Calculated properties

formula  space group  method  result
Be2CrF8Tl  R-3, no. 148  r2SCAN+U shifted to the HSE06 gap  refractive index at long wavelengths 1.54; electronic permittivity 2.38; refractive index at 589 nm 1.56; birefringence at long wavelengths 0.002; birefringence at 589 nm 0.002; Abbe number 49
B2O6TiTl2  R-3m, no. 166  r2SCAN+rVV10 shifted to the HSE06 gap  refractive index at long wavelengths 2.15; electronic permittivity 4.64; refractive index at 589 nm 2.23; birefringence at long wavelengths 0.121; birefringence at 589 nm 0.131; Abbe number 20
Gd2Ag2SeS3  Cm  r2SCAN shifted to the HSE06 gap  refractive index at long wavelengths 2.64; electronic permittivity 6.99; refractive index at 589 nm 2.90; birefringence at long wavelengths 0.100; birefringence at 589 nm 0.100; onset of direct absorption at 1 per μm 2.57 eV
K2BO3  P63/mmc  r2SCAN shifted to the HSE06 gap  refractive index at long wavelengths 1.71; electronic permittivity 2.92; refractive index at 589 nm 2.60; birefringence at long wavelengths 0.362; birefringence at 589 nm 1.617; onset of direct absorption at 1 per μm 2.13 eV
LaRbS4Sn  P2_1/m, no. 11  r2SCAN+rVV10 shifted to the HSE06 gap  refractive index at long wavelengths 2.20; electronic permittivity 4.85; refractive index at 589 nm 2.31; birefringence at long wavelengths 0.095; birefringence at 589 nm 0.118; Abbe number 15
C10H12S4  P-1, no. 2  r2SCAN+rVV10 shifted to the HSE06 gap  refractive index at long wavelengths 1.94; electronic permittivity 3.76; refractive index at 589 nm 2.03; birefringence at long wavelengths 0.449; birefringence at 589 nm 0.560; onset of direct absorption at 1 per μm 2.61 eV
Cs2NaCoH6  P-3m1  r2SCAN shifted to the HSE06 gap  refractive index at long wavelengths 1.68; electronic permittivity 2.81; refractive index at 589 nm 1.71; birefringence at long wavelengths 0.019; birefringence at 589 nm 0.020; Abbe number 31
FrPaCl6  R-3m  r2SCAN+rVV10 shifted to the HSE06 gap  refractive index at long wavelengths 1.74; electronic permittivity 3.04; refractive index at 589 nm 1.78; birefringence at long wavelengths 0.001; birefringence at 589 nm 0.001; Abbe number 27
Ag2Br2CO2  C2/m, no. 12  r2SCAN+rVV10 shifted to the HSE06 gap  refractive index at long wavelengths 1.88; electronic permittivity 3.52; refractive index at 589 nm 1.93; birefringence at long wavelengths 0.137; birefringence at 589 nm 0.144; Abbe number 18
As2K2MgYb  P-4m2, no. 115  r2SCAN+rVV10 shifted to the HSE06 gap  refractive index at long wavelengths 2.55; electronic permittivity 6.53; refractive index at 589 nm 2.73; birefringence at long wavelengths 0.142; birefringence at 589 nm 0.126; onset of direct absorption at 1 per μm 1.58 eV
BrCl4Cs5  I4/m, no. 87  r2SCAN+rVV10 shifted to the HSE06 gap  refractive index at long wavelengths 1.59; electronic permittivity 2.52; refractive index at 589 nm 1.61; birefringence at long wavelengths 0.000; birefringence at 589 nm 0.000; Abbe number 45
Bi3Ca2Mg2  C2/m, no. 12  r2SCAN+rVV10 shifted to the HSE06 gap  refractive index at long wavelengths 3.65; electronic permittivity 13.3; refractive index at 589 nm 3.98; birefringence at long wavelengths 0.505; birefringence at 589 nm 0.437; onset of direct absorption at 1 per μm 0.81 eV
Bi2Ca3Te6  R-3m, no. 166  r2SCAN shifted to the HSE06 gap + spin-orbit coupling  refractive index at long wavelengths 4.09; electronic permittivity 16.7; refractive index at 589 nm 4.07; birefringence at long wavelengths 0.901; birefringence at 589 nm 0.251; onset of direct absorption at 1 per μm 0.33 eV
Cl4Cs2F2Pu  C2/m, no. 12  r2SCAN+rVV10 shifted to the HSE06 gap  refractive index at long wavelengths 1.68; electronic permittivity 2.81; refractive index at 589 nm 1.70; birefringence at long wavelengths 0.083; birefringence at 589 nm 0.097; Abbe number 38
CsH6LiZn2  C2/c, no. 15  r2SCAN shifted to the HSE06 gap  refractive index at long wavelengths 1.70; electronic permittivity 2.89; refractive index at 589 nm 1.74; birefringence at long wavelengths 0.055; birefringence at 589 nm 0.066; Abbe number 25
BrO4Y3  Cmcm, no. 63  r2SCAN shifted to the HSE06 gap  refractive index at long wavelengths 1.91; electronic permittivity 3.65; refractive index at 589 nm 1.94; birefringence at long wavelengths 0.011; birefringence at 589 nm 0.013; Abbe number 42
Rb6AuH2Cl3  C2/m  r2SCAN+rVV10 shifted to the HSE06 gap  refractive index at long wavelengths 1.67; electronic permittivity 2.78; refractive index at 589 nm 1.72; birefringence at long wavelengths 0.014; birefringence at 589 nm 0.023; Abbe number 19
CuF5Sc  C2/c, no. 15  r2SCAN shifted to the HSE06 gap  refractive index at long wavelengths 1.49; electronic permittivity 2.23; refractive index at 589 nm 1.50; birefringence at long wavelengths 0.046; birefringence at 589 nm 0.050; Abbe number 73
Cs2F5OW  I4mm, no. 107  r2SCAN+U shifted to the HSE06 gap  refractive index at long wavelengths 1.57; electronic permittivity 2.47; refractive index at 589 nm 1.59; birefringence at long wavelengths 0.111; birefringence at 589 nm 0.123; Abbe number 48
F8H2NpTl  P-1, no. 2  r2SCAN+rVV10 shifted to the HSE06 gap  refractive index at long wavelengths 1.59; electronic permittivity 2.53; refractive index at 589 nm 1.61; birefringence at long wavelengths 0.082; birefringence at 589 nm 0.089; Abbe number 44
AgBaS3Y  P2_1/m, no. 11  r2SCAN+rVV10 shifted to the HSE06 gap  refractive index at long wavelengths 2.38; electronic permittivity 5.65; refractive index at 589 nm 2.52; birefringence at long wavelengths 0.034; birefringence at 589 nm 0.042; onset of direct absorption at 1 per μm 2.56 eV
RbBiBeS3  P21/m  r2SCAN shifted to the HSE06 gap + spin-orbit coupling  refractive index at long wavelengths 2.46; electronic permittivity 6.07; refractive index at 589 nm 2.82; birefringence at long wavelengths 0.322; birefringence at 589 nm 0.595; onset of direct absorption at 1 per μm 2.26 eV
LaS3V  Pnma, no. 62  r2SCAN shifted to the HSE06 gap  refractive index at long wavelengths 3.22; electronic permittivity 10.3; refractive index at 589 nm 2.62; birefringence at long wavelengths 0.236; birefringence at 589 nm 0.934; onset of direct absorption at 1 per μm 1.05 eV
HNa2PZn  P2_1/m, no. 11  r2SCAN shifted to the HSE06 gap  refractive index at long wavelengths 2.43; electronic permittivity 5.92; refractive index at 589 nm 2.65; birefringence at long wavelengths 0.233; birefringence at 589 nm 0.329; onset of direct absorption at 1 per μm 2.73 eV